{"formula": "LaIr4B4", "sg": "P42/n", "case": "ISPIN = 1", "xc": "PBE", "enthalpy of formation [eV per atom]": -0.57}
{"formula": "LiAgO2", "sg": "Pmna", "xc": "HSE06", "enthalpy of formation [eV per atom]": -0.65}
{"formula": "MoMn2Ge5", "sg": "P-4n2", "xc": "r2SCAN", "enthalpy of formation [eV per atom]": -0.01}
{"formula": "VNi2Be3", "sg": "P6/mmm", "xc": "r2SCAN", "enthalpy of formation [eV per atom]": -0.27}